{"compound": "Ti2SnO6 (titanium tin oxide)", "space_group": "P-31m", "method": "DFT-PBEsol", "V/N [Å3/atom]": 10.7}
{"compound": "Hg2Zn2S3Te", "space_group": "P3m1", "system": "(11-20) face, 10.1 Å film", "method": "HISS", "calculated Eg [eV]": 1.72}
{"compound": "MgTaGe (magnesium tantalum germanide)", "space_group": "P4/nmm", "method": "DFT-PBEsol", "wavenumber of the lowest-lying optical phonon at the Brillouin zone centre (negative if imaginary) [cm^-1]": 125.7}
{"compound": "BaH2TeO2F4", "space_group": "Pmn21", "system": "(100) surface, 4.1 Å film", "method": "DFT-HSE06", "surface formation energy [J m⁻²]": 0.17}